Computed values

Li3HTeO5 in P-1, triclinic by HSE06 -> computed band gap 4.7 eV
Sc2Si5Sb3 in P3m1 by r2SCAN+rVV10 -> computed band gap 0.0 eV
BaCr2RuO6 in P312 by r2SCAN+U -> computed band gap 0.8 eV
quartz-type boron phosphate by HSE06 -> computed band gap 9.3 eV